Computed values

[DFT (PBEsol)] CuC2N2S2 (P-1, #2), 2D sheet, thickness of 2 layers (remark: not the ground state; doubtful: the run may have ended in a false, metastable or unconverged electronic or spin state): electronic DOS in a window of about ±0.2 eV centered on the Fermi energy = 0.477 states/eV per atom, spin polarization P close to the Fermi level = 0.99 %, maximum local spin moment = 0.039 μB